Simulation summary

We ran HLE17 on RbCuZnSe2 (Cmme) (remark: doubtful) and found that its hole mass (harmonic mean over directions) is 1.329 m_e.

We ran r²SCAN on In4NP3 (R3m) (+2% biaxial strain in the (0001) plane) and found that its lowest optical phonon at the zone centre (negative if imaginary) is 43.31 cm⁻¹.

We ran SevenNet-0 (machine-learned potential) on Hf4ZnAlN2 (P-6m2) and found that its elastic constant C44 is 54.81 GPa, its Poisson's ratio (Hill average) is 0.328, its longitudinal speed of sound in a polycrystal is 4.451 km/s, its transverse speed of sound in a polycrystal is 2.253 km/s and its elastic Debye temperature is 299.7 K.

We ran r²SCAN on Zr8Co2CuNi (P422) and found that its density of states within about 0.4 eV of the Fermi level is 1.132 states/eV per atom.

We ran GGA-PBEsol on V2WC2 (R3m) and found that its bulk modulus is 297 GPa.

When ordered In0.375Ga0.625N (P3m1) is calculated with HSE, the calculated smallest direct gap is 1.439 eV.

We ran WC on Co4Ni4AsP3 (I4mm) (remark: doubtful: it includes the strain energy of another functional's geometry) and found that its formation energy is -0.51 eV per atom.

When Ag2CdGeS4 (I-42m) (-2% uniaxial strain along [100]) is calculated with r²SCAN, the volume is 22.9 Å³ per atom.

We ran r²SCAN on Mg4S2SeTe (Amm2) and found that its volume is 26.1 Å³ per atom.

We ran r2SCAN+D3(BJ)+SOC on BaSr2CaS4 (Cmmm) and found that its volume is 27.3 Å³ per atom.

We ran r²SCAN on BaF2 (P-62m) and found that its static dielectric constant is 11.3. Experiment gives BaF2 (Fm-3m) a static permittivity of 7.32.

We ran LDA on AlCoF6 (R-3) and found that its magnetic moment is 0.50 μB per atom.